ZrFe$_4$As$_2$ [P4$_2$/mnm] was studied in r2SCAN, where its mean Bader charge on zirconium atoms equals 1.61 e, its mean Bader charge on iron atoms equals 0.19 e and its mean Bader charge on arsenic atoms equals -1.18 e.
CaLaO(BO$_3$) [Pnma] was studied in r2SCAN, where its mean Bader charge on calcium atoms equals 1.63 e, its mean Bader charge on lanthanum atoms equals 2.14 e, its mean Bader charge on boron atoms equals 2.39 e and its mean Bader charge on oxygen atoms equals -1.54 e.
Within r2SCAN, ScHfZn$_3$ [Cmcm] is found to have a mean Bader charge on scandium atoms of 1.53 e, a mean Bader charge on hafnium atoms of 0.98 e and a mean Bader charge on zinc atoms of -0.84 e.
Zr$_3$FeSi$_3$ [C2/m] was studied in r2SCAN, where its mean Bader charge on zirconium atoms equals 1.40 e, its mean Bader charge on iron atoms equals -0.48 e and its mean Bader charge on silicon atoms equals -1.24 e.
Within r²SCAN+rVV10, C$_{11}$H$_9$F$_2$NO$_3$ [P2$_1$] is found to have a mean Bader charge on carbon atoms of 0.46 e, a mean Bader charge on hydrogen atoms of 0.15 e, a mean Bader charge on oxygen atoms of -1.25 e, a mean Bader charge on nitrogen atoms of -1.31 e and a mean Bader charge on fluorine atoms of -0.68 e.
C$_6$H$_7$IN$_2$S [P$\bar{1}$] was studied in r²SCAN+rVV10, where its mean Bader charge on carbon atoms equals 0.23 e, its mean Bader charge on hydrogen atoms equals 0.28 e, its mean Bader charge on nitrogen atoms equals -1.33 e, its mean Bader charge on sulfur atoms equals 0.00 e and its mean Bader charge on iodine atoms equals -0.69 e.
ordered CsSr$_{0.5}$Ca$_{0.5}$F$_3$ [P4/mmm] was studied in r2SCAN, where its mean Bader charge on cesium atoms equals 0.91 e, its mean Bader charge on strontium atoms equals 1.69 e, its mean Bader charge on calcium atoms equals 1.67 e and its mean Bader charge on fluorine atoms equals -0.86 e.
Within r²SCAN+rVV10, PdS2 [P21/c] is found to have a mean Bader charge on palladium atoms of 0.39 e and a mean Bader charge on sulfur atoms of -0.20 e.
Within r2SCAN, Zn$_8$Al [I4/mmm] is found to have a mean Bader charge on zinc atoms of -0.09 e and a mean Bader charge on aluminum atoms of 0.75 e.
Within r2SCAN, Nb$_4$InB$_2$As [P$\bar{6}$m2] is found to have a mean Bader charge on niobium atoms of 1.23 e, a mean Bader charge on indium atoms of -0.54 e, a mean Bader charge on boron atoms of -1.64 e and a mean Bader charge on arsenic atoms of -1.10 e.
SrHfRh$_2$ [P4/mmm] was studied in r2SCAN, where its mean Bader charge on strontium atoms equals 1.21 e, its mean Bader charge on hafnium atoms equals 1.68 e and its mean Bader charge on rhodium atoms equals -1.45 e.
Within r²SCAN+U, Ac$_2$MnInO$_6$ [C2/m] is found to have a mean Bader charge on manganese atoms of 1.82 e, a mean Bader charge on indium atoms of 1.92 e, a mean Bader charge on actinium atoms of 2.27 e and a mean Bader charge on oxygen atoms of -1.38 e.